HSE06 gives Ta5Ti in #10 a density of states N(E) averaged over approximately E_F ± 0.4 eV of 1.119 states/eV per atom.
GGA-PBEsol gives Pd2Ni4ZnCd5 in I4/mmm (at 1.5 GPa) a density of states N(E) averaged over approximately E_F ± 0.4 eV of 0.409 states/eV per atom.
r²SCAN gives Ru2Mo2V3TiN4 in #5 a density of states N(E) averaged over approximately E_F ± 0.4 eV of 0.620 states/eV per atom, a maximum zone-centre vibrational frequency of the computational cell of 694.2 1/cm and an energy of mixing ΔE_mix (reference states: Ti2MoRuN2 and V2MoRuN2, both in space group Imm2) of 8.350 meV per atom.
r2SCAN+rVV10 predicts that Fe2P-type Pt2Ge has a density of states N(E) averaged over approximately E_F ± 0.4 eV of 0.222 states/eV per atom.
HSE06 gives Mo3Ti3C4N2 in #99 (cell parameters taken from Ti3Ta3C4N2) a density of states N(E) averaged over approximately E_F ± 0.4 eV of 0.371 states/eV per atom.
GGA-PBEsol predicts that PdTeSe in #156 has a density of states N(E) averaged over approximately E_F ± 0.4 eV of 0.445 states/eV per atom.
GGA-PBEsol predicts that VAlFe2 in #65 (remark: doubtful: the average over energy may be far from the value at the Fermi level itself, and can even change the other way) has a density of states N(E) averaged over approximately E_F ± 0.4 eV of 0.663 states/eV per atom.
HSE06 predicts that Nb3Ru in P4/mmm has a density of states N(E) averaged over approximately E_F ± 0.4 eV of 0.492 states/eV per atom and a maximum zone-centre vibrational frequency of the computational cell of 260.5 1/cm.
r²SCAN gives Ca4Cd4Si3Ge in I4mm (remark: doubtful) a density of states N(E) averaged over approximately E_F ± 0.4 eV of 0.183 states/eV per atom.
GGA-PBEsol gives Co2Yb in #141 (remark: doubtful) a density of states N(E) averaged over approximately E_F ± 0.4 eV of 2.636 states/eV per atom and a degree of spin polarisation around E_F of -61.05 %.
GGA-PBEsol predicts that CuPdPtFe in #22 has a density of states N(E) averaged over approximately E_F ± 0.4 eV of 0.563 states/eV per atom, a degree of spin polarisation around E_F of -39.02 % and a maximum local spin moment of 3.179 μB.
GGA-PBEsol gives MoNb2W3 in P4/mmm a density of states N(E) averaged over approximately E_F ± 0.4 eV of 0.502 states/eV per atom and a maximum zone-centre vibrational frequency of the computational cell of 264.5 1/cm.